Simulation summary

CLYC (Cs2LiYCl6), Rb_{Cs} center, 1/8 substitution; DFT (r2SCAN); substitution energy E_sub: 0.22 eV
cubic CoGe, As_{Ge} center, 1/16 substitution; PET-OMAD-S (machine-learned potential); substitution energy E_sub: 0.42 eV
D019 Ti3Ga in P63/mmc, Al_{Ga} center, 1/6 substitution; PET-MAD-S 1.6 (machine-learned potential); substitution energy E_sub: 0.22 eV
Li5NCl2 in R-3m, C_{N} center, 1/4 substitution; SCAN (remark: doubtful: it includes the strain energy of another functional's geometry); substitution energy E_sub: 4.07 eV
CoNi2Si6 in Immm, Cu substituting for Si (next to 2 Co and 2 Ni), 1 in 24; AM05 (remark: doubtful: it includes the strain energy of another functional's geometry); substitution energy E_sub: 0.90 eV
hcp Cu, Au_{Cu} center, 1/36 substitution; DFT-PBEsol; substitution energy E_sub: -0.02 eV
ordered CdS0.5Se0.5 in P-4m2, P_{S} center, +3% (001) epitaxial strain, dopant fraction 1/8; PBE+D3(BJ) (remark: doubtful: it includes the strain energy of another functional's geometry); substitution energy E_sub: 2.38 eV
PtCuAl4 in I422, Ru_{Pt} center, 1/4 substitution; RPBE (remark: doubtful: it includes the strain energy of another functional's geometry); substitution energy E_sub: 0.83 eV